Co4 Ni1 Y1 [P-6m2], +2.25% [11-20]/[0001] shear strain | PBE | mean distance to the nearest neighbour: 2.481 Å | shortest distance from Y to its first shell of neighbours: 2.828 Å | longest distance from Y to its first shell of neighbours: 3.184 Å
S8 V1 W3 [P-6m2], (0001) biaxial strain, ε_∥ = -2.25%, ε_⊥ = 0 | PBE+D3(BJ) | mean distance to the nearest neighbour: 2.375 Å | shortest distance from V to its first shell of neighbours: 2.324 Å | longest distance from V to its first shell of neighbours: 2.324 Å
CdSnO2 [P4/nmm], on the lattice of ZnSnO2 | PBEsol | mean distance to the nearest neighbour: 2.150 Å | mean distance from the Cd site to its 4 nearest neighbours: 2.108 Å
Hf1 Se2 Te2 Zr1 [Pm], -2.4% uniaxial deformation along [001], cell otherwise fixed | PBE+D3(BJ) | mean distance to the nearest neighbour: 2.720 Å | shortest distance from Hf to its first shell of neighbours: 2.633 Å | longest distance from Hf to its first shell of neighbours: 2.884 Å
Ir1 Mo3 [Pmm2], lattice fixed to that of Ru3Ir | PBE | mean distance to the nearest neighbour: 2.647 Å | mean distance from the Mo site to its 12 nearest neighbours: 2.702 Å
TlInS2-II, +4.5% [0001]/[11-20] shear strain | PBEsol | mean distance to the nearest neighbour: 2.724 Å | shortest distance from S to its first shell of neighbours: 2.612 Å | longest distance from S to its first shell of neighbours: 2.666 Å
Ba2 O6 Ti1 Zr1 [Amm2], (100) biaxial strain, ε_∥ = +2%, ε_⊥ = 0 | PBE | mean distance to the nearest neighbour: 2.137 Å | shortest distance from Ba to its first shell of neighbours: 2.829 Å | longest distance from Ba to its first shell of neighbours: 3.255 Å
Hf1 Si2 Ti1 [Pmc2_1], -3% uniaxial deformation along [010], cell otherwise fixed | PBEsol | mean distance to the nearest neighbour: 2.488 Å | shortest distance from Ti to its first shell of neighbours: 2.587 Å | longest distance from Ti to its first shell of neighbours: 2.754 Å
Co1 Ni2 Ru1 Si8 [P2/m], (001) biaxial strain, ε_∥ = -3%, ε_⊥ = 0 | LDA | mean distance to the nearest neighbour: 2.254 Å | shortest distance from Si to its first shell of neighbours: 2.225 Å | longest distance from Si to its first shell of neighbours: 2.895 Å
N6 Ta1 W5 [Pm], (001) biaxial strain, ε_∥ = +1.6%, ε_⊥ = 0 | r2SCAN | mean distance to the nearest neighbour: 2.194 Å | shortest distance from W to its first shell of neighbours: 2.173 Å | longest distance from W to its first shell of neighbours: 2.294 Å
Ir1 La1 P1 [I4_1md], (110) biaxial strain, ε_∥ = -2.25%, ε_⊥ = 0 | r2SCAN | mean distance to the nearest neighbour: 2.585 Å | shortest distance from Ir to its first shell of neighbours: 2.352 Å | longest distance from Ir to its first shell of neighbours: 2.352 Å
Mo3 Re1 S6 Se2 [Cm], +1.5% [100]/[010] shear strain | r2SCAN+D3(BJ) | mean distance to the nearest neighbour: 2.409 Å | shortest distance from Re to its first shell of neighbours: 2.356 Å | longest distance from Re to its first shell of neighbours: 2.490 Å